O vacancy near the amorphous SiO2/amorphous InGaZnO4 interface (model 2) (4.4 Å into the amorphous InGaZnO4 from interface 2, at a site bonded to 1 Ga + 1 In + 1 Zn) was studied in r²SCAN (remark: one site in one model; a metastable level in HSE06; the glass itself may hold the carrier; a nearby site is lower; a lower state of another sort isn't counted; the same calculation in HSE06 missed its lab check), where its transition level above valence band of amorphous InGaZnO4 (+1/0) equals 1.46 eV.
Within HISS, O vacancy in the vicinity of the a-InGaZnO4/a-Al2O3 interface (0.2 Å into the amorphous InGaZnO4 from interface 1) (remark: one site in one model; a metastable level in HSE06; the glass itself may hold the carrier; the same calculation in HSE06 missed its lab check) is found to have a transition level above valence band of amorphous InGaZnO4 (+1/0) of 2.70 eV.